First-principles data

the reaction Ni(CH3N(CH3)CH2C(CH3)O)(dmap)* → Ni(dmap)* + CH3N(CH3)CH2C(CH3)O* on Ni/Si-terminated NiSi(111) (dmap: 1-dimethylamino-2-propoxide) was studied in optB88-vdW//rev-vdW-DF2 (remark: this method puts whole depositions too far uphill), where its reaction energy (each species adsorbed separately) equals -1.74 eV.
Within optB88-vdW//r²SCAN+rVV10, the reaction [C2H3O2]* + Hf(MeCp)2Me(OMe) → Me* + [C2H3O2]Hf(MeCp)2(OMe) (Hf(MeCp)2Me(OMe) = methoxo(methyl)bis(methylcyclopentadienyl)hafnium) at a full inhibitor layer of acetic acid (bound by AcOH + OH* → C2H3O2* + H2O; 3.4 per nm²) on amorphous SiO2 with 4.1 OH per 100 Å² of surface (surface cell area 1.45 nm²) (remark: not checked against measurements; one patch of a glass that a learned potential made; the separated products may be too high; the slab has a lower form) is found to have a reaction energy (from the separated reactants to the separated products) of -0.67 eV.
the decomposition of adsorbed Ta((CH3)3CN) to an adsorbed Ta atom and adsorbed (CH3)3CN on the Al-terminated (110) surface of Al3Ta was studied in rev-vdW-DF2 (remark: this method puts whole depositions too far uphill), where its reaction energy (each species adsorbed separately) equals 0.73 eV.
the reaction CHCHCHCHCCHC* + O* → CHCCHCHCCHC* + OH* on Ru(10-11) was studied in optB88-vdW//rev-vdW-DF2 (remark: not checked against measurements), where its reaction energy (each species adsorbed separately) equals 0.28 eV.
The reaction Cl* + H* → HCl(g) (recombinative desorption; both atoms leave one Si atom) with both atoms from the first of two neighbouring top atoms that aren't dimerised (SiH-Cl and SiH-H) on otherwise H-covered Si(001)-2×1, strained by +1.5% in its plane (2.44 nm² cell) was studied in ωB97M-V//r²SCAN+rVV10 with a CCSD(T) cluster correction (remark: not checked against measurements), where its reaction energy (to the separated products) equals 2.62 eV, its reaction energy (to the adsorbed products, before desorption) equals 2.42 eV and its desorption energy of the gaseous product equals 0.20 eV.
Within r²SCAN+rVV10//rev-vdW-DF2, the reaction CHCHCHCCHCHO* + O* → CHCHCHCCHCO* + OH* on Ir(111) (remark: not checked against measurements) is found to have a reaction energy (each species adsorbed separately) of -0.33 eV.
The reaction O-H* + MoO2Br2 → O-MoO2Br* + HBr at a full inhibitor layer of acetylacetone (enol) (bound by Hacac + OH* → C5H7O2* + H2O; 3.6 per nm²), less one molecule per cell, on amorphous Al2O3 with 7.2 OH per 100 Å² of surface (surface cell area 1.11 nm²) was studied in r²SCAN+rVV10 (remark: not checked against measurements; one patch of a glass that a learned potential made; the slab has a lower form), where its reaction energy (from the separated reactants to the adsorbed products) equals -0.81 eV and its reaction energy (from the separated reactants to the separated products) equals -0.72 eV.
decomposition of adsorbed Hf(NH)Cl4 to adsorbed HfCl4 and adsorbed NH on Hf/N-terminated HfN(100) was studied in optB88-vdW//rev-vdW-DF2 (remark: this method puts whole depositions too far uphill; the program warned about an electronic state), where its reaction energy (each species adsorbed separately) equals 1.00 eV.
the reaction AlH3Cl* → AlH2Cl* + H* on Al-terminated RuAl(100) was studied in rev-vdW-DF2 (remark: this method puts whole depositions too far uphill), where its reaction energy (each species adsorbed separately) equals 0.57 eV.
cyclo[CH(SiCl2)CHCHCHCH]* → Cp(ads) + SiCl2* on the Co/Si-terminated (110) surface of CoSi2 was studied in RPBE//rev-vdW-DF2 (remark: not checked against measurements), where its reaction energy (each species adsorbed separately) equals 0.20 eV.
Within r²SCAN+rVV10//rev-vdW-DF2, the dissociation of adsorbed N(CH3)2 into adsorbed CH3NCH2 and H on Rh(111) (remark: not checked against measurements; the slab's lower magnetic state isn't used) is found to have a reaction energy (each species adsorbed separately) of -0.35 eV.
Within rev-vdW-DF2 on r²SCAN+rVV10 geometries, the reaction Al-O + HF → Al-F + H-O of one molecule with one Al-O bond in amorphous phase of HfAl2O5 (one bond chosen as representative, 1.74 Å long, coordination 4 O at the attacked Al and 3 Al at the leaving O, angles to the bond at that O 111° and 133°) (remark: the same calculation in r2SCAN+rVV10 missed its lab check on reaction energies; a learned potential made the glass; other bonds change too; the search is unsure in glasses with a metal; the molecule splits at another bond first; the attacked bond doesn't fully break) is found to have a reaction energy (from the free gas and the empty glass, negative if favourable) of -0.01 eV.
The etch step *MoI + *I → MoI2(g) (the Mo is an adatom, and takes I from the terrace) on Mo(110) with 3.6 I per nm² on its terrace (1.12 nm² cell) was studied in r²SCAN+rVV10 (remark: not checked against measurements; other bonds change too; the open-shell product is less sure), where its reaction energy (to the separated products) equals 6.18 eV, its desorption energy of the gaseous product equals 6.16 eV and its desorption energy of the gaseous product (from its lowest adsorbed form found) equals 6.38 eV.
The etch step *TiF2 + HF(g) → *TiF2-F + H (on 1 O) (HF splitting its H-F bond; once the site has reacted with 2 HF) on pristine tetragonal SrTiO3(001) with TiO2 termination (1.21 nm² supercell) was studied in RPBE//r²SCAN+rVV10 (remark: not checked against measurements; other bonds change too; the product isn't quite the equation's; the reference surface relaxed to a lower form), where its reaction energy (from the separated reactants to the product) equals -1.38 eV.
Within RPBE//rev-vdW-DF2, the dissociation of Ta(CH3)(NH3)Cl2* into Ta(CH3)(NH2)Cl2* and H* on N-terminated ε-TaN(10-11) (remark: this method puts whole depositions too far uphill) is found to have a reaction energy (each species adsorbed separately) of -1.26 eV.
Within rev-vdW-DF2, the adsorbed-state dissociation Al(CH3CH(CH2)CH3)Cl2* → AlCl2* + CH3CH(CH2)CH3* on Al3Sc(111) terminated by both Al and Sc (remark: this method puts whole depositions too far uphill) is found to have a reaction energy (each species adsorbed separately) of 0.28 eV.